interstitial-type O defect near the boundary of non-crystalline HfO$_2$ on non-crystalline SiO$_2$, in HfO$_2$ (amorphous), d = 2.1 Å from interface 2, bonded neighbours 1 Hf + 1 Si and 2 Hf + 1 Si in charge states 0 and -2, respectively / HSE06 (remark: one site in one model; a metastable level; the defect moves or rebonds away from this site; its depth differs with its charge; this method missed its lab check) / transition level above valence band of amorphous HfO2 (0/-1): 2.15 eV / transition level below conduction band of amorphous HfO2 (0/-1): 3.41 eV / transition level above valence band of amorphous SiO2 (0/-1): 2.62 eV / transition level below conduction band of amorphous SiO2 (0/-1): 4.85 eV